Within ωB97M-V//ωB97X-D3(BJ), gaseous LaEt3 (name: triethyllanthanum) is found to have a La-centred 6s character of the orbital holding the additional electron in the structurally relaxed anion of 44 %, a La-centred 5d character of the orbital holding the additional electron in the structurally relaxed anion of 27 %, a weight of the relaxed anion's excess-electron orbital outside the span of the occupied free-atom shells of 25 % and an RMS radius of the excess-electron orbital in the relaxed anion of 3.1 angstrom.

gaseous LaH(NEtMe)2 (name: bis(ethylmethylamido)hydridolanthanum) was studied in ωB97M-V//ωB97X-D3(BJ), where its La-centred 6s character of the orbital holding the additional electron in the structurally relaxed anion equals 40 %, its La-centred 5d character of the orbital holding the additional electron in the structurally relaxed anion equals 24 %, its weight of the relaxed anion's excess-electron orbital outside the span of the occupied free-atom shells equals 31 % and its RMS radius of the excess-electron orbital in the relaxed anion equals 3.1 angstrom.